compound & space group & functional & calculated band-gap energy [eV] \\
\hline
V3AlC2 & P63/mmc & HSE06 & 0.00 \\
hexagonal Ru3V & #194 & WC & 0.00 \\
Pt5Sn & P-1 & r2SCAN & 0.00 \\
cubic PdTi6Sb & #200 & HSE06 & 0.00 \\